DFT results

[optB88-vdW//r2SCAN+rVV10] a-SiO2 (4.1 OH/nm²), reaction acetone → C3H6O* (in which the surface's O-Si bond parts), 1.45 nm² cell (remark: r2SCAN+rVV10 missed its lab check on barriers; one patch of a glass that a learned potential made; the slab has a lower form): activation barrier relative to the adsorbed state = 2.06 eV, energy of the transition state with respect to the separated reactants = 0.77 eV
[r2SCAN+rVV10] adsorbate-free AlAs(110), reaction Te (adatom) + As (top layer) → Te (top layer) + As (adatom) (an adatom's exchange into the top layer), 1.36 nm² cell (remark: not checked against measurements; a spin crossing wasn't calculated; its electronic state is in doubt): activation energy = 1.16 eV, barrier for the reverse reaction = 1.13 eV
[rev-vdW-DF2//r2SCAN+rVV10] Mo (110), bare, reaction Mo(NMe2)4 → Mo(NMe2)3* + NMe2* (Mo(NMe2)4 = tetrakis(dimethylamido)molybdenum) at a full inhibitor layer of aniline (bound by aniline → C6H6N* + ½ H2; 2.6 per nm²), less one molecule per cell,, 1.54 nm² cell (remark: not checked against measurements; an unconfirmed saddle; its electronic state is in doubt): activation barrier relative to the adsorbed state = 1.27 eV
[RPBE//r2SCAN+rVV10] hydroxylated monoclinic ZrO2(-111), with 4.5 bridging OH per nm², reaction O-H* + WF6 → O-WF5* + HF (first ligand exchange), 1.33 nm² cell (remark: r2SCAN+rVV10 missed its lab check on barriers; other bonds change too): activation barrier (from the start of the path) = 0.78 eV, barrier height measured from the separated reactants = 0.22 eV, Ea,rev (from adsorbed products) = 1.31 eV
[RPBE//r2SCAN+rVV10] (110) face of rutile TiO2 without adsorbates, etch step *OH + *OH → *O + H2O(g) (H2O forming from OH and a neighbouring OH; once the site has reacted with 2 HF), 1.15 nm² cell (remark: not checked against measurements; sensitive to the slab's thickness; the initial surface may have a lower form): activation energy = 1.10 eV, Ea,rev (from the adsorbed products) = 0.81 eV
[optB88-vdW//r2SCAN+rVV10] TiN(100) (clean surface), reaction Ru(dmbd)(CO)3 → Ru(dmbd)(CO)2* + CO* (Ru(dmbd)(CO)3 = tricarbonyl(2,3-dimethylbutadiene)ruthenium) at a full inhibitor layer of acetylacetone (enol) (bound by Hacac → C5H7O2* + ½ H2; 3.4 per nm²), 1.78 nm² cell (remark: not checked against measurements; from a constrained structure, not a true saddle; its electronic state is in doubt): activation barrier relative to the adsorbed state = 3.85 eV
[HSE06-D3(BJ)//r2SCAN+rVV10 with a CCSD(T) cluster correction] β-Si3N4(0001) with NH2 and NH coverages of 6.0 and 6.0 nm⁻², etch step (*N)2(*NH)SiH + HF(g) → (*N)2(*NH)SiF + H2(g) (HF replacing H), 1.50 nm² cell (remark: r2SCAN+rVV10 missed its lab check on barriers): Ea (from the adsorbed state) = 1.77 eV, energy of the transition state with respect to the infinitely separated reactants = 1.33 eV, reverse barrier height measured from the adsorbed product state = 2.93 eV
[ωB97M-V//r2SCAN+rVV10] hydroxylated monoclinic HfO2(001), with 7.6 bridging OH per nm², reaction O-H* + ZnEt2 → O-ZnEt* + C2H6 (first ligand exchange), 1.06 nm² cell (remark: r2SCAN+rVV10 missed its lab check on barriers): Ea from the adsorbed state = 0.74 eV, ETS − E(separated reactants) = -0.48 eV, activation energy of the reverse reaction starting from the adsorbed products = 2.00 eV, energetic span of the reaction path, desorption included (largest rise from any state to a later one) = 0.74 eV
[r2SCAN+rVV10] otherwise H-terminated Si(001)-(2×1), reaction CH3* + H* → CH4(g) (recombinative desorption) at the two atoms of one dimer (Si-CH3 and Si-H), 2.36 nm² cell (remark: this method missed its lab check on barriers): activation energy = 2.91 eV, activation energy of the reverse reaction starting from the adsorbed products = 1.07 eV
[HSE06-D3(BJ)//r2SCAN+rVV10] (0001) face of 4H-SiC with a single hydrogen atom on every outermost silicon, reaction Si-H* + MoOCl4 → Si-(MoOCl4·H)*, 0.98 nm² cell (remark: r2SCAN+rVV10 missed its lab check on barriers; an electron probably moves on adsorption; on the hexagonally stacked one of this polytype's two terraces): activation barrier relative to the adsorbed state = 1.52 eV
[RPBE//r2SCAN+rVV10] clean Si0.75Ge0.25(001)-(2×1) at the in-plane lattice constant of Si (−1.0% strain), reaction SiH4(g) → SiH3* + H* (dissociative adsorption) at the two atoms of one dimer (bare Ge and bare Ge), 2.36 nm² cell (remark: r2SCAN+rVV10 missed its lab check on barriers; one random arrangement of the alloy): Ea from the adsorbed state = 0.57 eV, ETS − E(separated reactants) = 0.76 eV, barrier for the reverse reaction = 1.65 eV, overall reaction barrier, maximum energy rise from any state to a subsequent state = 0.76 eV
[rev-vdW-DF2//r2SCAN+rVV10] F-terminated Ge(100)-(2×1) (one F per dimer atom), etch step (*Ge)2(*GeF)GeF + HF(g) → (*Ge)2GeF2 + *GeHF (HF breaking the Ge-Ge dimer bond), 1.28 nm² cell (remark: r2SCAN+rVV10 missed its lab check on barriers): Ea (from the adsorbed state) = 1.05 eV, energy of the transition state with respect to the infinitely separated reactants = 0.67 eV, reverse activation barrier = 1.42 eV
[HSE06-D3(BJ)//r2SCAN+rVV10] a-Al2O3 (7.2 OH/nm²), reaction CF3C2H4SH → C3H4F3S* + H* (by S-H scission), 1.11 nm² cell (remark: r2SCAN+rVV10 missed its lab check on barriers; a lower path may exist; one patch of a glass that a learned potential made; the slab has a lower form): activation barrier relative to the adsorbed state = 0.88 eV, energy of the transition state with respect to the separated reactants = -0.10 eV
[rev-vdW-DF2//r2SCAN+rVV10] bare Cu(111), reaction OctSH → C8H17S* + H* (by S-H scission; OctSH = 1-octanethiol), 1.48 nm² cell (remark: r2SCAN+rVV10 missed its lab check on barriers): activation barrier relative to the adsorbed state = 0.55 eV, energy of the transition state with respect to the separated reactants = -0.74 eV
[r2SCAN+rVV10] AlN(0001) with a mixed 3:1 NH2:NH3 termination, one group on every top Al atom, reaction N-H* + Hf(MeCp)2Me2 → N-Hf(MeCp)Me2* + MeCpH (Hf(MeCp)2Me2 = dimethylbis(methylcyclopentadienyl)hafnium), 1.00 nm² cell (remark: this method missed its lab check on barriers; a higher saddle may lie on the way; a lower path may exist; crowded by its periodic images; the polar slab has an unscreened field): activation barrier relative to the adsorbed state = 2.62 eV, energy of the transition state with respect to the separated reactants = 1.88 eV
[RPBE//r2SCAN+rVV10] clean NiAl(110) slab, etch step HBr(g) → Br (on 1 Al and 2 Ni) + H (on 1 Al and 1 Ni) (HBr breaking its H-Br bond), 0.92 nm² cell (remark: not checked against measurements): Ea from the adsorbed state = 0.13 eV, ETS − E_separated reactants = 0.14 eV, reverse activation barrier, Ea,rev = 0.89 eV
[rev-vdW-DF2//r2SCAN+rVV10] (111)B-oriented GaAs with a clean 2×2 surface, reaction PH3(g) → PH2* + H* (dissociative adsorption) at two atoms of one trimer (bare As and bare As), 1.66 nm² cell (remark: r2SCAN+rVV10 missed its lab check on barriers): Ea from the adsorbed state = 1.47 eV, ETS − E(separated reactants) = 1.24 eV, barrier for the reverse reaction = 1.22 eV, overall reaction barrier, maximum energy rise from any state to a subsequent state = 1.47 eV
[RPBE//r2SCAN+rVV10] H/Si0.5Ge0.5(100)-(2×1) at a coverage of one H on each dimer atom, etch step (*GeH)(*Si)2Si(OH) + H2O(g) → (*Si)2Si(OH)2 + *GeH2 (H2O breaking the Si-Ge dimer bond), at the Si that starts bonded to O at 1.66, Si at 2.35, Si at 2.36 and Ge at 2.47 Å, whose 2.47 Å bond breaks, 1.22 nm² cell (remark: r2SCAN+rVV10 missed its lab check on barriers; one random arrangement of the alloy): Ea (from the adsorbed state) = 1.37 eV, energy of the transition state with respect to the infinitely separated reactants = 1.22 eV, reverse activation barrier = 1.57 eV
[rev-vdW-DF2//r2SCAN+rVV10] fluorinated β-Ga2O3(010), with 2.9 terminal F and 8.7 bridging F per nm², etch step *GaF3 + HCl(g) → *GaF3-Cl + H (on 1 O) (HCl splitting its H-Cl bond), 1.37 nm² cell (remark: not checked against measurements; the surface is metastable, as it has a lower form): Ea (from the adsorbed state) = 1.39 eV, energy of the transition state with respect to the infinitely separated reactants = 0.78 eV
[RPBE//r2SCAN+rVV10] bare Ru(0001) facet, reaction Et* + H* → C2H6 (ligand's removal by adsorbed hydrogen; following C2H6 → Et* + H*), 1.01 nm² cell (remark: not checked against measurements): activation energy = 0.76 eV, activation energy of the reverse reaction starting from the adsorbed products = 0.83 eV
[rev-vdW-DF2//r2SCAN+rVV10] bare (001) face of TiSi2 in the C54 structure (Strukturbericht notation), reaction RuCpEt(CO)2 → Ru(C5H5)(CO)2* + Et* (RuCpEt(CO)2 = dicarbonyl(cyclopentadienyl)(ethyl)ruthenium), 1.57 nm² cell (remark: r2SCAN+rVV10 missed its lab check on barriers; a higher saddle may lie on the way; includes a rearrangement of the surface; the adsorbed molecule has a nearly broken bond; the slab has a lower form): activation barrier relative to the adsorbed state = 1.15 eV
[optB88-vdW//r2SCAN+rVV10] amorphous Si2N2O with 1.7 NH2, 3.4 OH and 3.4 NH per nm², reaction O-H* + Hf(NMe2)4 → O-Hf(NMe2)3* + HNMe2 (with further changes of bonds; Hf(NMe2)4 = tetrakis(dimethylamido)hafnium), 1.18 nm² cell (remark: r2SCAN+rVV10 missed its lab check on barriers; crowded by its periodic images; its edge-sharing tetrahedra may be unusually reactive; one patch of a glass that a learned potential made; the adsorbed molecule has a nearly broken bond; the slab has a lower form): activation barrier relative to the adsorbed state = -0.06 eV
[rev-vdW-DF2 on r2SCAN+rVV10 geometries] hydrogenated amorphous Si network (H12Si108) in which 10% of the atoms are H, reaction Si-H + H2 → Si-H + H2 of one molecule with one Si-H bond, at one 1.49 Å bond picked as typical, with the attacked Si bonded to 1 H and 3 Si, and the leaving H to 1 Si (remark: barely checked against measurements; a learned potential made the glass; other bonds change too; probably about 0.2 eV too low, to judge by coupled cluster on molecules): reaction barrier measured from the molecule's most stable state beside the bond = 2.20 eV
[HSE06-D3(BJ)//r2SCAN+rVV10] amorphous WO3 slab with a surface OH density of 4.1 per nm², modeling the native oxide on tungsten, reaction O-H* + MoCp2H2 → O-MoH2(C5H5)* + CpH (MoCp2H2 = bis(cyclopentadienyl)dihydridomolybdenum), 1.46 nm² cell (remark: r2SCAN+rVV10 missed its lab check on barriers; one patch of a glass that a learned potential made): activation barrier relative to the adsorbed state = 0.91 eV, energy of the transition state with respect to the separated reactants = -0.45 eV